Computed values

Crystal & Symmetry & Method & Result \\
\hline
CoRh2Ir & I-4m2, no. 119 & DFT (r2SCAN) & quadrupole coupling size (Ir) 47.8 MHz; highest NQR line (Ir) 23.9 MHz \\
BiIrCl6 & C2, no. 5 & r²SCAN+rVV10 & quadrupole coupling size (Ir) 41.3 MHz; highest NQR line (Ir) 22.7 MHz \\
Sc2HfPt3 & Immm, no. 71 & DFT (r2SCAN) & quadrupole coupling size (Hf) 701 MHz; highest NQR line (Hf) 145 MHz \\
BaIrGe2 & Cmcm, no. 63 & DFT (r2SCAN) & quadrupole coupling size (Ir) 129 MHz; highest NQR line (Ir) 72.7 MHz \\
LaIrPtGa2 & P4/nmm, no. 129 & DFT (r2SCAN) & quadrupole coupling size (Ir) 463 MHz; highest NQR line (Ir) 232 MHz; field gradient Vzz (Pt) -7.75 ×10²¹ V/m²; field gradient's asymmetry (Pt) 0.00 \\
La2Rh3IrP4 & P-4m2, no. 115 & DFT (r2SCAN) & quadrupole coupling size (Ir) 355 MHz; highest NQR line (Ir) 178 MHz \\
Y2MgIrO6 & R3 & DFT (r2SCAN) & quadrupole coupling size (Ir) 584 MHz; highest NQR line (Ir) 293 MHz \\
Ti3Ir2Sn3 & P-62m, no. 189 & DFT (r2SCAN) & quadrupole coupling size (Ir) 3.67 MHz; highest NQR line (Ir) 1.92 MHz \\
Sr4GeP & P4/mmm & DFT (r2SCAN) & quadrupole coupling size (Ge) 0.706 MHz; highest NQR line (Ge) 0.118 MHz; field gradient Vzz (P) -0.01 ×10²¹ V/m² \\
Ca2AuZn4Si3 & P-4m2 & DFT (r2SCAN) & quadrupole coupling size (Au) 192 MHz; highest NQR line (Au) 96.2 MHz \\
BaAu2GaAl & I-4m2, no. 119 & DFT (r2SCAN) & quadrupole coupling size (Au) 88.1 MHz; highest NQR line (Au) 44.1 MHz \\
Sr5Mg4Ga4 & I4/m, no. 87 & DFT (r2SCAN) & quadrupole coupling size (Ga) 11.4 MHz; highest NQR line (Ga) 5.80 MHz \\
Cs2Hg2CrBr4 & I4/mmm & r²SCAN+rVV10 & quadrupole coupling size (Hg) 118 MHz; highest NQR line (Hg) 59.0 MHz \\
Mg2MoPt9 & P4/mmm, no. 123 & DFT (r2SCAN) & quadrupole coupling size (Mo) 0.460 MHz; highest NQR line (Mo) 0.138 MHz \\
Mg3IrIn3Ge2 & P-62m, no. 189 & DFT (r2SCAN) & quadrupole coupling size (Ir) 341 MHz; highest NQR line (Ir) 171 MHz \\
Ta6NbIr & Cmmm, no. 65 & DFT (r2SCAN) & quadrupole coupling size (Ir) 40.8 MHz; highest NQR line (Ir) 20.9 MHz \\